DFT results

Al4 C5 Zr2 (R-3m, No. 166) by DFT (r2SCAN) → Zr-projected mean phonon frequency 202 cm-1, Al-projected mean phonon frequency 363 cm-1, C-projected mean phonon frequency 583 cm-1